First-principles data

1. chalcostibite CuSbS2, uniaxial strain ε = +3.6% along [100]: HSE06 lowest zone-centre optic mode frequency (negative when imaginary) 36.26 cm-1
2. HfTiO4 [C2/m]: PBEsol lowest zone-centre optic mode frequency (negative when imaginary) 35.37 cm-1
3. Y3ScO6 [R-3], uniaxial strain ε = +1% along [11-20]: r²SCAN lowest zone-centre optic mode frequency (negative when imaginary) 106.6 cm-1, mean clamped-ion dielectric constant 3.857, n_avg (long-wavelength limit, mean over directions) 1.964
4. Ba2Zn3 [R-3m]: MACE-MPA-0 (machine-learned potential) lowest zone-centre optic mode frequency (negative when imaginary) 54.11 cm-1
5. Zr4GaSi [I422]: MACE-MPA-0 (machine-learned potential) lowest zone-centre optic mode frequency (negative when imaginary) 89.69 cm-1
6. CoGe2 [Cmce], applied [001]–[100] shear of +5.4%: r²SCAN lowest zone-centre optic mode frequency (negative when imaginary) 111.9 cm-1
7. CdGeN2 [I-4m2]: HSE06 lowest zone-centre optic mode frequency (negative when imaginary) 66.26 cm-1
8. KAgO2 [C2/c]: r²SCAN lowest zone-centre optic mode frequency (negative when imaginary) 98.55 cm-1
9. Li2MgHgF6 [R3], uniaxial ε_[0001] = +3%, ε⊥ = 0: r²SCAN lowest zone-centre optic mode frequency (negative when imaginary) 98.82 cm-1, mean clamped-ion dielectric constant 2.366, n_avg (long-wavelength limit, mean over directions) 1.538, signed birefringence (nε − nω) -0.010
10. Ca3AlN3 [P4/mmm], uniaxial strain ε = +2% along [001]: PBEsol lowest zone-centre optic mode frequency (negative when imaginary) 116.0 cm-1
11. Mg2ZrO4 [Imma]: r²SCAN lowest zone-centre optic mode frequency (negative when imaginary) 96.18 cm-1, mean κ_lat (T = 300 K) 14.99 W/m·K, average lattice thermal conductivity of the isotopically pure crystal at 300 K 15.34 W/m·K
12. CdHg5S4Te2 [P3m1], +1% uniaxial strain along [11-20]: Stillinger-Weber (force field) lowest zone-centre optic mode frequency (negative when imaginary) 23.35 cm-1
13. W2Rh [Fd-3m]: rev-vdW-DF2 lowest zone-centre optic mode frequency (negative when imaginary) 44.88 cm-1
14. SnCdTe2 [P3m1]: rVV10 lowest zone-centre optic mode frequency (negative when imaginary) 13.65 cm-1
15. HfTa2Nb3C6 [P4mm]: PET-MAD-S 1.6 (machine-learned potential) lowest zone-centre optic mode frequency (negative when imaginary) 62.51 cm-1
16. Sr2PdCu [R3m]: r²SCAN lowest zone-centre optic mode frequency (negative when imaginary) 72.82 cm-1